{"formula": "Hf₈Sn", "sg": "I4/mmm, #139", "case": "(100) face, d_slab = 9.5 Å", "xc": "vdW-DF-C09", "remark": "doubtful: it includes the strain energy of another functional's geometry", "γ_surf [J/m²]": 2.4}